Calculated properties

We ran r²SCAN on AuAgPt (P3m1, No. 156) and found that its (ρλ)_max (worst transport axis) is 15.2 ×10⁻¹⁶ Ω m².
When ZrTaZn6 (P4/mmm) is calculated with r²SCAN, the (ρλ)_max (worst transport axis) is 17.7 ×10⁻¹⁶ Ω m².
We ran r²SCAN on Zn$_3$NiY$_4$ (P4/mmm, No. 123) and found that its (ρλ)_max (worst transport axis) is 17.8 ×10⁻¹⁶ Ω m².
When ordered CaSn$_{0.5}$Ge$_{0.5}$ (P2$_1$/m, No. 11) is calculated with r²SCAN, the (ρλ)_max (worst transport axis) is 46.9 ×10⁻¹⁶ Ω m².
When CuNiNb (Imm2, No. 44) is calculated with r²SCAN, the (ρλ)_max (worst transport axis) is 17.1 ×10⁻¹⁶ Ω m².
We ran r²SCAN on SnZn$_2$Rh$_4$Mg (R-3m, No. 166) and found that its (ρλ)_max (worst transport axis) is 14.1 ×10⁻¹⁶ Ω m².
We ran r²SCAN on Fe$_8$MgSc$_3$ (R3m, No. 160) and found that its (ρλ)_max (worst transport axis) is 21.8 ×10⁻¹⁶ Ω m² and its spin polarisation of the current is 63 %.
We ran r²SCAN on HfZnAl (P-6m2) and found that its (ρλ)_max (worst transport axis) is 28.0 ×10⁻¹⁶ Ω m².
When La5Sn2Sb (I4/mcm) is calculated with r²SCAN, the (ρλ)_max (worst transport axis) is 61.5 ×10⁻¹⁶ Ω m² and the spin polarisation of the current is 41 %.
We ran r²SCAN on AlGaCa$_3$Ge$_2$ (Imm2, No. 44) and found that its (ρλ)_max (worst transport axis) is 242 ×10⁻¹⁶ Ω m².
When PtLaCa$_2$ (Pnma, No. 62) is calculated with r²SCAN, the (ρλ)_max (worst transport axis) is 47.3 ×10⁻¹⁶ Ω m² and the spin polarisation of the current is 2 %.
When Pt$_2$NiFe (P4/mmm, No. 123) is calculated with r²SCAN, the (ρλ)_max (worst transport axis) is 12.0 ×10⁻¹⁶ Ω m² and the spin polarisation of the current is 36 %.
We ran r²SCAN on Pd5In2Sb (I4/mmm) and found that its (ρλ)_max (worst transport axis) is 15.3 ×10⁻¹⁶ Ω m².
We ran r²SCAN on Hf (P6$_3$/mmc, No. 194) and found that its (ρλ)_max (worst transport axis) is 11.0 ×10⁻¹⁶ Ω m².
We ran r²SCAN on InIr$_4$MgSc$_2$ (P4/mmm, No. 123) and found that its (ρλ)_max (worst transport axis) is 13.8 ×10⁻¹⁶ Ω m².
We ran r²SCAN on Mg2ZrIn3 (Cmmm) and found that its (ρλ)_max (worst transport axis) is 25.7 ×10⁻¹⁶ Ω m².